r²SCAN+rVV10 gives AuSn2Te (R-3m) a bare intraband plasma frequency ħω_p of 7.67 eV, a lowest principal unscreened plasma frequency of 7.44 eV, a lowest plasmon energy of 14.24 eV, a negative of the ratio of the real to the imaginary part of the permittivity at 633 nm of 0.94, a solar absorptance at zero transmittance of 21 % and a visible light transmission (VLT) through a 10 nm film of 15 %.